Q: What does LAK on r2SCAN geometries give for an O atom (bonded to 2 In, 1 Ga and 1 Zn; 2.42 Å from the defect) at an O vacancy holding two H (charge +2; as one H on metal and a hydroxyl; the missing O was bonded to 3 In and 1 Zn; nearest metals In at 2.0 Å, Zn at 2.1 Å, In at 2.3 Å, In at 2.7 Å and Ga at 3.1 Å) in non-crystalline In–Ga–Zn oxide with [In]:[Ga]:[Zn] = 4:2:3 (remark: such values missed their lab check; a learned potential made the glass)?
A: The ¹⁷O C_Q is -2.45 MHz.

Task: estimate the rev-vdW-DF2 result for the reaction Ir(MeCp)(chd)(g) + 9/2 CH3CH(CH3)OH(g) → Ir(s) + 9/2 CH3C(CH3)O(g) + 6 C2H4(g) (chd: 1,3-cyclohexadiene) (remark: this method missed its lab check, putting depositions too far uphill).
Answer: reaction energy (electronic) 3.86 eV, free energy change of the reaction at 200 °C, 1 bar of each gas -1.23 eV, free energy change of the reaction at 300 °C, 1 bar of each gas -2.16 eV and free energy change of the reaction at 400 °C, 1 bar of each gas -3.09 eV

Task: estimate the DFT-PBEsol result for cubic indium phosphide (InP) (F$\bar{4}$3m) (under [110] uniaxial tensile stress).
Answer: true stress at 1% elongation 0.87 GPa, true stress at 2.5% elongation 2.09 GPa, true stress at 5% elongation 3.97 GPa, true stress at 7.5% elongation 5.63 GPa, true stress at 10% elongation 7.06 GPa and true stress at 12.5% elongation 8.26 GPa

Q: What does DFT-HSE06 give for Si$_{i}$ in zinc blende GaAs (each chemical potential set to the energy per atom of the pure element) (remark: a lower state may be missing; the guest may have taken a host atom's site; not checked against measurements)?
A: The formation energy in the 0 charge state with the Fermi level at the valence band maximum is 4.59 eV.

Task: estimate the transition-state theory on optB88-vdW//r2SCAN+rVV10 result for the reaction RuO4 → RuO4* (in which the surface's Si-N bond parts) at a full inhibitor layer of methanesulfonic acid (bound by MeSO3H + NH2* → CH3SO3* + NH3; 3.4 per nm²) on a-Si$_{3}$N$_{4}$ with 4.3 NH$_{2}$/nm² and 4.3 NH/nm² (at a gas pressure of 10 Pa, in a 1.16 nm² simulation cell) (remark: not checked against measurements; a structure isn't fully relaxed; from a constrained structure, not a true saddle; its edge-sharing tetrahedra may be unusually reactive; its electronic state is in doubt; one patch of a glass that a learned potential made; other bonds change too; the slab has a lower form; with estimated vibrations).
Answer: log k (base 10, k in s⁻¹) for the surface reaction from the adsorbed state at 250 °C -43.1

Task: estimate the rev-vdW-DF2//r2SCAN+rVV10 result for InMe3 adsorbed on Ge(100)-(2×1), with one H on each dimer atom (associative (non-dissociative) adsorption at 0.78 nm⁻²) (remark: not checked against measurements; at best metastable, as a reacted form is lower in r2SCAN+rVV10).
Answer: adsorbate binding energy E$_{b}$ (more negative = stronger binding) -0.47 eV

Task: estimate the rev-vdW-DF2 result for the reaction Al(hfac)(CH3)2* → Al(CH3)2* + hfac* on Rh(111) (hfac: hexafluoroacetylacetonate) (remark: DFT didn't follow the whole path).
Answer: Al-O separation at the saddle point for the dissociating bond 2.74 Å, modulus of the imaginary harmonic frequency of the transition structure on a rigid slab 102 cm-1, Q$_{ads}$^TS (Bader, net) -0.05 e and ZPE correction to the forward barrier -0.02 eV

Q: What does PBE0-D3(BJ)/SMD//B3LYP-D4 give for the reaction of H$_{2}$F$_{3}$⁻(aq) with the low-k SiOCH model cluster Si(OSiH$_{3}$)$_{2}$(CH$_{3}$)-OSiH$_{3}$ that cleaves the Si–O bond (associative pathway, 3 additional explicit waters, etchant concentration 1 mol/L) (remark: this method missed its lab check)?
A: The overall free-energy barrier ΔG‡ (25 °C, largest climb from the reactants or any earlier minimum) is 76.1 kJ mol⁻¹ and the log10 of the reaction rate per bond in 1/s from the Eyring equation at 25 °C with 1 M etchant is -0.5.

Task: estimate the DFT-HSE06 result for Mg/Sn co-substituted wurtzite AlN with cation-site fractions of 4.17% Mg and 4.17% Sn (stress-free, Al$_{44}$Mg$_{2}$Sn$_{2}$N$_{48}$ SQS supercell, one configuration).
Answer: κ$_{⊥}$ (static, perpendicular to c, fixed strain) 7.89 and static dielectric constant along c at fixed strain 9.38

Task: estimate the DFT-PBEsol result for wurtzite-phase ZnO with an uncompensated oxygen vacancy concentration of 6.25% of O sites (no applied stress or strain, Zn$_{48}$O$_{45}$ cell, mono-domain) (remark: not checked against measurements; may be wrong, to judge by measurements).
Answer: piezoelectric strain constant d$_{33}$ 10.3 pm/V, piezoelectric strain constant d$_{31}$ -4.9 pm/V, piezoelectric strain constant d$_{15}$ -10.4 pm/V and thin-film piezoelectric coefficient d33,f along c, substrate-clamped 5.66 pm/V

Task: estimate the r2SCAN on HSE06 geometries result for S on Si's site next to interstitial C in diamond cubic Si (Fd-3m) (charge +1, spin 1/2, about Cs symmetry, nucleus: Si with 4 Si at 2.35 Å, 5.43 Å from the atom with the most spin, mean of 2 alike).
Answer: integrated spin magnetization in the atom's Voronoi volume 0.008 electrons

Task: estimate the r2SCAN+rVV10 with PBEsol's Born charges and ε∞ result for Zr-alloyed RP Sr$_{3}$Ti$_{2}$O$_{7}$ (1 Ti → Zr per 2 f.u.) (stress-free, space group C2, the ideal Ruddlesden-Popper cell's axes a ≤ b, single domain at 0 K and fixed strain) (remark: this method missed its lab check; the cell is polar, so this may be a frozen ferroelectric's response).
Answer: differential permittivity along b averaged over fields from −1 to +1 MV/cm 106, change in polarization along b on applying 1 MV/cm 9.31 μC/cm2 and stored energy density ∫E dP from 0 to 1 MV/cm along b 3.73 J/cm³

Q: What does ωB97M-V//PBE0-D3(BJ) give for the gas-phase reaction Si(NEtMe)(OMe)3 → SiH(OMe)3 + MeN=CHMe (remark: not checked against measurements)?
A: The ΔH_298K for the reaction is 150.5 kJ mol⁻¹, the ΔG (298 K, 1 bar) is 95 kJ mol⁻¹, the ΔG (500 K, 1 bar) is 55 kJ mol⁻¹ and the ΔG (700 K, 1 bar) is 16 kJ mol⁻¹.

Task: estimate the r2SCAN ΔSCF on r2SCAN+rVV10 geometries result for a surface Ti atom (bonded to 3 O, and to O and C of the adsorbate; 0.7 Å above the adsorbate-free surface's top heavy atom) beside intact adsorbed hexafluoroacetylacetone (enol) on O-terminated TiN(111) (1 ML of O on the sites of the next N layer, with H on one third of the O atoms) (adsorbate coverage of 1.08 per nm²) (remark: its lab check passed, but had no case like this; an idealized termination; its calibration, in a metal, may not carry over; a bond of the surface opens).
Answer: Ti 2p3/2 core-level binding energy relative to E$_{F}$ (calibrated against one experimental peak) 455.55 eV

Task: estimate the scalar-relativistic LDA result for the isolated neutral Ru–Ir diatomic system (lowest state found, referenced to the free atoms) (remark: not checked against measurements; lacks spin-orbit coupling, which matters here).
Answer: pair potential V(r) at r = 1.8 Å -3.517 eV and pair potential V(r) at r = 2 Å -5.719 eV

Q: What does HSE06 on r2SCAN+rVV10 geometries give for the polar Pca2₁ phase of HfO$_{2}$ with 3.12 cat.% Sr and compensating vacancies on 1.56% of O sites (film orientation (111), +3% biaxial strain, single quasi-random Hf$_{31}$SrO$_{63}$ supercell, lowest unconstrained path located for switching 32 formula units)?
A: The theoretical VBM–CBM gap (at the transition state) is 5.6 eV.

Q: What does DFT-r2SCAN give for an O atom (bonded to 2 In and 1 Ga; 3.00 Å from the defect) at interstitial H (charge -1; as H on metal; nearest metals Zn at 1.8 Å, In at 1.8 Å, Ga at 2.6 Å, Zn at 2.9 Å and Zn at 3.0 Å) in amorphous In-Ga-Zn oxide (In:Ga:Zn = 1:3:2) (remark: not checked against measurements; a learned potential made the glass; usually not the lowest form at this charge; without the cell's charged background, about 0.2 eV higher per unit of positive charge; with the core hole its sign may differ)?
A: The initial-state chemical shift of the O 1s binding energy from its mean in the defect-free film is -0.62 eV and the initial-state O 1s core-level shift (CLS) from the same atom's binding energy in the pristine structure is -0.31 eV.

Task: estimate the DFT-HSE06 result for Ti$_{i}$ in baddeleyite-type HfO$_{2}$ (charge +1, spin 1/2, about Ci symmetry, nucleus: Ti with 6 O at 2.02 to 2.52 Å and 2 Hf at 2.51 Å, part of the defect and with the most spin) (remark: transition-metal guests' couplings missed their lab check; the orbital term is left out, and may be large).
Answer: ⁴⁷Ti anisotropic hyperfine coupling b (A∥ = a + 2b) -8.38 MHz

Task: estimate the transition-state theory on r2SCAN-D4//PBE0-D3(BJ) result for the gas-phase reaction BH2(NHMe) → BH3 + HN=CH2 (remark: not checked against measurements; the saddle lies below the separated products).
Answer: log10(k∞/s⁻¹) at 200 °C -12.9, log10(k∞/s⁻¹) at 300 °C -7.6 and log10(k∞/s⁻¹) at 400 °C -4.5

Q: What does CCSD(T)//ωB97X-D3(BJ) give for the gas-phase dissociative electron attachment e⁻ + SiI(OMe)2 → SiI(OMe) + OCH3⁻ (remark: not checked against measurements)?
A: The thermodynamic threshold energy at 0 K is 1.42 eV.

Q: What does HSE06 on r2SCAN geometries give for an O atom (bonded to 1 In, 1 Ga and 1 Zn; 2.91 Å from the defect) at an O vacancy holding one H (charge -1; as H on metal; the missing O was bonded to 2 In, 1 Ga and 1 Zn; nearest metals Ga at 1.9 Å, Zn at 1.9 Å, In at 2.1 Å, In at 2.3 Å and In at 3.7 Å) in non-crystalline In–Ga–Zn oxide with [In]:[Ga]:[Zn] = 3:1:2 (remark: such values missed their lab check; a learned potential made the glass; metals trap two of the electrons, and in HSE06 such forms are almost never as stable as charge +1)?
A: The ¹⁷O C_Q is 4.68 MHz.

Task: estimate the RPBE//rev-vdW-DF2 result for cyclo[CH(Si)CHCHCHCH] on the Si termination of tetragonal WSi$_{2}$(112) (remark: the same calculation in rev-vdW-DF2 missed its lab check; some starts fell apart, so it may be short-lived).
Answer: ΔE$_{f}$ (vs. SiH$_{4}$(g), CH$_{4}$(g), H$_{2}$(g)) 6.48 eV

Q: What does CCSD(T)//ωB97X-D3(BJ) give for gaseous CaI2 (name: calcium diiodide) (remark: not checked against measurements; probably a little low, as the bonds to iodine come out too short)?
A: The vertical electron affinity EA_v is 1.01 eV and the VDE of the anion is 1.48 eV.

Task: estimate the RPA@PBEsol//r2SCAN+rVV10 result for NH$_{3}$ adsorbed on the hydrogen-terminated Si$_{0.5}$Ge$_{0.5}$(100) surface with a (2×1) dimer reconstruction and a single H on each dimer atom (associative (non-dissociative) adsorption at 0.82 nm⁻²) (remark: not checked against measurements; one random arrangement of the alloy).
Answer: adsorbate binding energy E$_{b}$ (more negative = stronger binding) -0.19 eV

Task: estimate the DFT-r2SCAN result for an In atom (with a share of the trapped electrons; neighbours O at 2.12, 2.25, 2.27 and 2.64 Å; nearest metal In at 3.19 Å; 2.48 Å from the defect) at interstitial H (charge -1; as a hydroxyl; nearest metals In at 2.5 Å, Zn at 2.6 Å, In at 2.7 Å, In at 2.7 Å and In at 3.0 Å) in amorphous In-Ga-Zn oxide (In:Ga:Zn = 4:1:1) (remark: a learned potential made the glass; it may ionize in a larger cell; metals trap two of the electrons, and in HSE06 such forms are almost never as stable as charge +1).
Answer: additional s electron count in the atom's sphere compared with its defect-free value 0.24

Q: What does ωB97M-V/SMD//B3LYP-D4 give for the aqueous cleavage of the Si-H bond of Si(GeH3)2(OH)-H (a cluster model of SiGe) by F⁻ (3 further explicit waters, etchant at 1 mol/L, associative path) (remark: this method missed its lab check; rough, as its top isn't a saddle)?
A: The gas-phase electronic term ΔE‡_gas of the Gibbs energy of activation at 25 °C is -35.7 kJ mol⁻¹, the continuum solvation contribution to the Gibbs energy of activation at 25 °C is 64.0 kJ mol⁻¹, the ZPE part of the Gibbs barrier (25 °C) is -1.2 kJ mol⁻¹, the thermal enthalpy contribution to the Gibbs free energy of activation at 25 °C is -3.9 kJ mol⁻¹ and the −TΔS‡ at 25 °C is 64.8 kJ mol⁻¹.

Task: estimate the r2SCAN-D4//ωB97X-D3(BJ) result for gaseous GaClI (name: chloroiodogallium) (remark: not checked against measurements).
Answer: vertical ionization potential 8.77 eV, adiabatic ionisation potential (AIP) 7.85 eV and EA_ad 2.99 eV

Q: What does ωB97M-V/SMD//B3LYP-D4 give for the second transition state in the aqueous cleavage of the Si-N bond of Si(NH2)2(OH)-NH2 (a cluster model of silicon nitride) by H3PO4 (3 further explicit waters, etchant at 1 mol/L, associative path; at this point: Si-N breaks)?
A: The Si-N Wiberg bond order (bond to the leaving group) is 0.08, the intrinsic atomic orbital partial charge on the central silicon atom is 1.87 e and the partial charge on the leaving nitrogen from intrinsic atomic orbital analysis is -0.86 e.

Task: estimate the PBE0-D3(BJ)//ωB97X-D3(BJ) result for the gas-phase dissociative ionization e⁻ + allyl → C2H3⁺ + CH2 + 2 e⁻ (parent molecule: allyl radical) (remark: not checked against measurements).
Answer: thermodynamic threshold energy at 0 K 14.04 eV

Task: estimate the HSE06 (partly with r2SCAN force constants) + T-matrix and Boltzmann transport result for Pd$_{Si}$ in 3C-SiC (F$\bar{4}$3m) (charge state +2, free-carrier scattering neglected, defect concentration 1 × 10²⁰ cm⁻³) (remark: the same calculation in r2SCAN missed its lab check on dopants that give free carriers; may not be converged in the phonon mesh; from a small supercell, whose images affect the defect strongly).
Answer: lattice thermal conductivity κ$_{L}$ at 300 K in the mass-only approximation for defect scattering 225 W/(m·K)

Q: What does PBEsol on r2SCAN+rVV10 geometries give for a substrate-free film of 6 cation layers cut parallel to (100) from crystalline SnO$_{2}$ of the α-PbO$_{2}$ structure type (Pbcn) (orientation given for a 4.7 × 5.7 × 5.2 Å bulk cell, each surface carrying 2 adsorbed HF per 30 Å²) (remark: not checked against measurements)?
A: The E$_{surf}$ (mean of both faces, relative to the crystal and free HF at 0 K) is -0.6 J/m², the 0 K formation energy E$_{f}$ relative to bulk rutile (P42/mnm) and HF(g) is -144.0 meV per cation, the relative energy of the corresponding bulk phase (bulk rutile, P42/mnm, taken as zero) is 42.4 meV per cation and the E$_{ads}$ per HF on the clean slab (negative if exothermic) is -2.168 eV.

Task: estimate the harmonic transition-state theory on optB88-vdW//rev-vdW-DF2 result for the reaction CH3CH(CH3)NCCH3* → CH3C(CH3)NCCH3* + H* on Al-terminated θ-CuAl2(001) (remark: the same calculation in rev-vdW-DF2 missed its lab check on barriers).
Answer: log10 of the rate constant of the forward reaction in s⁻¹ at 200 °C 5.3, log10 of the rate constant of the forward reaction in s⁻¹ at 300 °C 6.5, log10 of the rate constant of the forward reaction in s⁻¹ at 400 °C 7.5 and 300 °C reverse rate constant per site at unit coverages, log10(k/s⁻¹) 8.5